Simulation summary

Formula	System	Method	Remark	Result
clean 2×1-reconstructed Si(001)	reaction AsH2C(CH3)3(g) → AsHC(CH3)3* + H* (dissociative adsorption) at facing atoms of two dimer rows (bare Si and bare Si), simulation box cross-sectional area: 2.36 nm2	r2SCAN+rVV10	this method missed its lab check on barriers; a state with two lone dangling bonds may have a lower, spin-polarized form; no saddle was found; the barrier from the intact adsorbed state is unknown	activation barrier (from the start of the path) 0.00 eV
hydroxylated (101) face of α-cristobalite (SiO2) bearing 4.9 Q³ silanols per nm²	etch step (*O)3Si(CF3) + HF(g) + H2O(g) → (*O)2SiF(CF3) + *OH + H2O(g) (HF breaking the Si-O back bond, with H2O as the proton's relay), simulation box with 1.63 nm² in-plane area	r2SCAN+rVV10	this method missed its lab check on barriers; a lower path may exist; the saddle may be that of another motion	activation energy Ea with respect to the adsorbed reactant state 1.52 eV; transition state energy ETS referenced to the free reactants 0.12 eV